r2SCAN meta-GGA gives V3Ru3Rh2 [Pmmm, No. 47] an absorption cross section per particle volume (C_abs/V) for a small sphere immersed in water, 400 to 700 nm of 6.5 μm²/μm³ and an absorption cross section per particle volume (C_abs/V) for a small sphere immersed in water, 700 to 1350 nm of 3.0 μm²/μm³. r2SCAN meta-GGA predicts that CaPt2Au3 [P6/mmm, No. 191] has a per-atom electron population of the occupied Pt(5d) states of 9.3, a centroid of the occupied Pt 5d PDOS (E_F = 0) of -2.29 eV, a per-atom electron population of the occupied Au(5d) states of 9.7 and a centroid of the occupied Au 5d PDOS (E_F = 0) of -4.44 eV. r2SCAN+rVV10 gives Rb3ErSc2Se6 [C2/m, No. 12] a hole mass along the a-axis of 0.46 mₑ, an effective mass of holes in the b direction of 0.46 mₑ and a m_h* (⊥ ab plane) of 3.9 mₑ. r2SCAN meta-GGA gives BaSrAu2 [P4/mmm] an ε_2^inter(3 eV) of 5.1 and an ε_2^inter(5 eV) of 5.6. r2SCAN+rVV10 gives Ga2SnCl8 [C2/m, No. 12] an E_f of -1.3 eV atom⁻¹. r2SCAN meta-GGA gives Hf3Ta2Ge3 [P63/mcm, No. 193] an elastic tensor component C11 of 267 GPa, an elastic tensor component C12 of 161 GPa, an elastic tensor component C13 of 57.7 GPa, an elastic tensor component C33 of 377 GPa and an elastic tensor component C44 of 57.1 GPa. r2SCAN meta-GGA gives ZrTiZnIn [P4mm, No. 99] a net magnetic moment μ of 0.3 μB per atom. r2SCAN meta-GGA predicts that LiNbWO6 [P-421m, No. 113] has a G-modulus of 66.6 GPa, a Young's modulus (Y) of 168 GPa, a Poisson's ratio of 0.26, a theoretical density of 6.20 g/cm³, a K of 113 GPa and a universal anisotropic index of 1.7. r2SCAN meta-GGA gives ordered Mg0.5Cd0.5GeP2 [I-4, No. 82] an electric field gradient V_zz at P of -8.36 ×10²¹ V/m² and an EFG asymmetry parameter η at the P site of 0.77. r2SCAN+rVV10 gives CsGaSnS4 [P21/m, No. 11] an E_f of -0.9 eV atom⁻¹. r2SCAN meta-GGA gives La12Rh6In [Im-3, No. 204] an E_f of -0.6 eV atom⁻¹. r2SCAN meta-GGA gives Y6RhZn [I4/mmm] a bulk modulus K of 54 GPa. HSE06 hybrid DFT gives KAgO2 [Pmmm, No. 47] a calculated band gap of 2.3 eV. r2SCAN+rVV10 gives TlCuI2Br6 [P-1, No. 2] an energy above hull (E_hull) of 73 meV per atom, a cohesive energy of 2.13 eV atom⁻¹, a theoretical density of 5.31 g/cm³ and a formation enthalpy with spin-orbit coupling of -0.293 eV atom⁻¹. r2SCAN+U gives La2MnO5 [P21/c, No. 14] a G-modulus of 64.7 GPa, a Young's modulus (Y) of 167 GPa, a Poisson's ratio of 0.29, a theoretical density of 6.82 g/cm³, a K of 128 GPa and a universal anisotropic index of 0.92. r2SCAN meta-GGA predicts that Pd2RhTe2 [Ibam, No. 72] has an ε_2^inter(0.5 eV) of 55, an ε_2^inter(0.75 eV) of 38, an ε_2^inter(1 eV) of 29, an ε_2^inter(1.25 eV) of 28, an ε_2^inter(1.5 eV) of 26 and an ε_2^inter(2 eV) of 23.